Computed values

Crystal, Space group, System, Functional, Remark, Result
cubic gallium antimonide, F-43m, "zinc interstitial at the Sb-core 90-degree Shockley partial, Burgers vector 1/6⟨112⟩, line along ⟨110⟩, glide plane (111), core structure: glide set, with the double-period reconstruction, one defect per 17.3 Å of line", r2SCAN meta-GGA, -, "nearest-neighbour distance of Zn in the bulk, charge state 0 2.57 Å; Löwdin partial charge of Zn in the bulk for the 0 charge state 1.18 e; relaxation volume in the bulk, charge state 0 15.6 Å3"
an extra Zn atom in amorphous Ga2O3, -, "charge +2, mean over cells' lowest sites", r2SCAN meta-GGA, this method missed its lab check; a learned potential made the glass, nearest-neighbour distance from Zn 1.92 Å